{"compound": "Ag₆BiSbSe₆", "space_group": "R3", "method": "PW91", "remark": "doubtful: it includes the strain energy of another functional's geometry", "energy of mixing from Ag3SbSe3 and Ag3BiSe3 in the R3c structure [meV/atom]": -0.581}